DFT results

| Formula | Case | Functional | Remark | Result |
|---|---|---|---|---|
| α-cristobalite SiO2(101) with 4.9 Si-H per nm² | etch step (*O)3SiH + HF(g) + NH3(g) → (*O)2SiHF + *OH + NH3(g) (HF breaking the Si-O back bond, with NH3 as the proton's relay), lateral cell size: 1.63 nm² | r2SCAN+rVV10 | - | outward surface dipole change per cell from before to after the step, with any gas-phase product removed 0.03 e Å |
| (2×1)-reconstructed Si(100) surface with each dimer atom capped by a single H | etch step H2O2(g) → H2O (near the surface, with no covalent bond to it) + O (on the site's own Si and its neighbour Si), with the surface's Si-Si parted (the first reaction of H2O2 near the Si-O back bond of (*O)(*Si)(*SiH)SiH; O inserted in one of its back bonds), lateral cell size: 1.18 nm² | r2SCAN+rVV10 | - | μ<sub>⊥</sub>(TS) − μ<sub>⊥</sub>(initial surface) per cell, positive toward the vacuum -0.08 e Å; Hirshfeld (stockholder) charge of the reacting silicon atom in the activated complex 0.26 e; dipole change Δμ per cell along the outward surface normal (adsorbed-product state minus starting surface) 0.07 e Å |
| β-Si3N4(0001) with 6.0 Cl and 6.0 NH per nm² | etch step (*N)2(*NH)SiCl + HF(g) + NH3(g) → (*N)2(*NH)SiF + HCl(g) + NH3(g) (HF replacing Cl, with NH3 as the proton's relay), 1.50 nm² cell | r2SCAN+rVV10 | the saddle covers only a later part of the step | μ<sub>⊥</sub>(TS) − μ<sub>⊥</sub>(initial surface) per cell, positive toward the vacuum 0.99 e Å |
| F/Si<sub>0.5</sub>Ge<sub>0.5</sub>(100)-(2×1) at a coverage of one F on each dimer atom | etch step F2(g) → F (on a further Si) + F (on the site's own Si and its neighbour Ge), with the surface's Si-Ge parted (the first reaction of F2 near the Si-Si back bond of (*Ge)(*GeF)(*Si)SiF), at a site with one Si that starts bonded to F at 1.59, Si at 2.35, Ge at 2.39 and Ge at 2.47 Å, 1.22 nm² cell | r2SCAN+rVV10 | one random arrangement of the alloy | dipole change Δμ per cell along the outward surface normal (adsorbed-product state minus starting surface) -0.01 e Å |
| slab of Ge(111) whose top-layer atoms are each capped with one H | etch step (*Ge)SiI3 + I2(g) → *GeI + SiI4(g) (I2 breaking the last Si-Ge back bond), lateral cell size: 1.25 nm² | r2SCAN+rVV10 | - | outward surface dipole change per cell from before to after the step, with any gas-phase product removed -0.03 e Å |
| GaN(10-10), with one OH on each top Ga and one H on each top N | etch step *NH + HCl(g) → Cl (on 1 Ga) + *NH-H (HCl splitting its H-Cl bond), 0.99 nm² cell | r2SCAN+rVV10 | - | outward surface dipole change per cell from before to after the step, with any gas-phase product removed -0.18 e Å |